Calculated properties

Hf4ZnGaN2 in P-6m2, Hg_Zn, substitution level 1/4 / DFT-HSE06 / energy of substitution -0.18 eV
In2GaAlSb4 in P-4m2, Si_Ga, substitution level 1/4 / PET-OMAD-S (machine-learned potential) / energy of substitution 0.87 eV
Ni7Au2 in P-31m, Pt substituting for Ni (next to 6 Au and 6 Ni), 1 in 21 / DFT-PBEsol / energy of substitution 0.21 eV
La6As2SbBi3 in P-1, Te substituting for Bi (site 2 of 2), 1 in 9 / DFT (LDA) (remark: doubtful: it includes the strain energy of another functional's geometry) / energy of substitution -1.56 eV
YAg6Al4 in P-6m2, In_Ag (11-fold site), substitution level 1/18 / rev-vdW-DF2 (remark: doubtful: it includes the strain energy of another functional's geometry) / energy of substitution 0.34 eV
CdSnAsSb in R3m, Li_Cd, substitution level 1/7 / SevenNet-l3i5 (machine-learned potential) / energy of substitution -0.44 eV
V4InC2Sb in P-6m2, Zr substituting for V (site 2 of 2), 1 in 16 / SevenNet-0 (machine-learned potential) / energy of substitution -0.47 eV
CaScCuS3 in Cmcm, Sr_Sc, substitution level 1/6 / DFT-HSE06 / energy of substitution 2.23 eV
InAl4P3Sb2 in R3m, Sn_In, substitution level 1/4 / optB88-vdW (remark: doubtful: it includes the strain energy of another functional's geometry) / energy of substitution 1.10 eV
Hf3NbS8 in P-3m1, P substituting for S (site 3 of 4), 1 in 24 / r²SCAN+D3(BJ) / energy of substitution 3.09 eV
HfNi4Al3 in R-3m, Ga_Al (8-fold site), substitution level 1/12 / DFT-PBEsol / energy of substitution 0.54 eV
filled skutterudite LaRu4As12 in Im-3, Ir_Ru, substitution level 1/8 / SevenNet-l3i5 (machine-learned potential) / energy of substitution -0.41 eV
ZrRu3C in Pm-3m, Na_Zr, substitution level 1/8 / PET-OMat-S (machine-learned potential) / energy of substitution 3.33 eV
Pd5Au4Ag2 in P-1, Pt substituting for Ag, 1 in 6 / PET-OMAD-S (machine-learned potential) / energy of substitution 0.23 eV
TaMo3Se8 in Pmm2, S substituting for Se (site 3 of 4), 1 in 16 / DFT-r2SCAN (remark: doubtful: it includes the strain energy of another functional's geometry) / energy of substitution -0.36 eV
Mn3ZnC in Pm-3m, Ga_Zn, substitution level 1/7 / DFT-PBEsol / energy of substitution -0.69 eV
ordered Cd0.375Hg0.625Se in Pm, In_Cd (site 1 of 3), substitution level 1/6 / PET-MAD-S 1.6 (machine-learned potential) / energy of substitution -0.09 eV
V3S4 in P63/m, Bi_V, substitution level 1/12 / DFT-PBEsol / energy of substitution 4.93 eV
Zr3GeO8 in Fmm2, P_O (3-fold site), substitution level 1/16 / DFT (LDA) (remark: doubtful: it includes the strain energy of another functional's geometry) / energy of substitution 9.05 eV
MoMnGaC in P-3m1, Ge_Ga, substitution level 1/8 / DFT-PBEsol / energy of substitution 0.19 eV
NbRh in P4/mmm, Pb_Nb, substitution level 1/16 / mBEEF (remark: doubtful: it includes the strain energy of another functional's geometry) / energy of substitution 1.02 eV
Sc5As2Se2 in Cmce, Lu_Sc (next to 4 As and 2 Se), substitution level 1/20 / r²SCAN+SOC (remark: doubtful: it includes the strain energy of another functional's geometry) / energy of substitution 0.42 eV
SnGe11 in Cm, In_Sn, substitution level 1/4 / DFT-PBEsol / energy of substitution 0.40 eV
Mo3VS3Se5 in P3m1, Te substituting for Se (site 4 of 5), 1 in 15 / r²SCAN+D3(BJ) / energy of substitution 0.86 eV